First-principles data

wurtzite zinc monoxide, N_O–Ga_Zn center, most stable configuration of each charge state by HSE06 (remark: not checked against measurements) → trap level E_t − E_v (1+/0) 0.60 eV, dε(+1/0)/dP, referenced to the VBM -16 meV/GPa, d(E_C − E_T)/dp, +1/0 level 33 meV/GPa
pristine Si(100) in the p(2×2) asymmetric-dimer structure, band of the symmetric N-C stretch of CH3 bonded to N (the lower in wavenumber of 2 such; one mode per cell) at the reacting site after the step HfCp(NMe2)3 → Hf(C5H5)(NMe2)2* + NMe2*, lateral cell size 1.2 nm² by rev-vdW-DF2 (remark: the product may have lower forms) → bond length averaged over the stretching bonds 1.485 Å